Crystal	Symmetry	Theory	Calculated band gap [eV]
monoclinic MgSb$_{2}$Se$_{4}$	C2/m, no. 12	r2SCAN+rVV10	0.71
MnTa2Se2S4	Cc	HSE06	0.00
trigonal OsBaTeO$_{6}$	P312, no. 149	HSE06	1.32
orthorhombic CaTi$_{2}$O$_{9}$P$_{2}$	Pnma, no. 62	HSE06	2.26
Fr2NaAlF6	R-3m	r2SCAN	7.29
La11In6Si4	I4/mmm	r2SCAN	0.00
monoclinic Ce$_{2}$NaRb$_{3}$S$_{6}$	C2/m, no. 12	HSE06	2.47
cubic ZrCa$_{6}$O$_{8}$	Fm-3m, no. 225	HSE06	5.76
monoclinic Bi$_{2}$Ba$_{6}$PSe	P2$_{1}$/c, no. 14	HSE06	0.00
BaCeSe4Tl2	P2/m	HSE06	0.73
Ba2NpO4	I4/mmm	HSE06	2.71
monoclinic CdBa$_{2}$O$_{2}$I$_{2}$	C2/m, no. 12	HSE06	4.43